At the rVV10 level, NbCoSe2 (niobium cobalt selenide) in No. 115 ((001)-plane biaxial strain: +3.6%) (remark: doubtful) shows a magnetocrystalline anisotropy energy E_MCA (positive favors an easy axis) of -0.039 meV atom⁻¹.
At the MACE-MPA-0 (machine-learned potential) level, SrZrSe3 (strontium zirconium selenide) in No. 62 (+1% [001] uniaxial strain, lateral dimensions fixed) shows an E_strained − E_unstrained of 0.657 meV atom⁻¹ and a σ_uniaxial (tensile > 0) of 0.785 GPa.
At the rVV10 level, C2F2O4Xe in No. 12 (under 1.5 GPa) shows an average volume per atom of 15.3 Å3/atom.
According to vdW-DF2, LaPt4CuGa2 intermetallic in No. 166 has a near-Fermi-level density of states (DOS, window half-width ≈ 0.2 eV) of 0.461 states/eV per atom.
At the MACE-MPA-0 (machine-learned potential) level, LaSn intermetallic in No. 221 shows an average volume per atom of 31.6 Å3/atom.
In the lab, unstrained BaO (rocksalt, Fm-3m) shows a band gap of 4.0 eV. According to GW (G0W0@PBEsol), NiAs-type BaO in P63/mmc (-1.6% biaxial strain in the (11-20) plane) has a calculated VBM–CBM gap of 3.69 eV.
At the GGA-PBEsol level, BaSn2O3 (barium tin oxide) in No. 15 (under 2 GPa) shows a median optical excitation energy of 4.275 eV.
At the HSE06 hybrid DFT level, SSe3Ti2 in No. 11 shows an electron effective mass of 0.84 mₑ.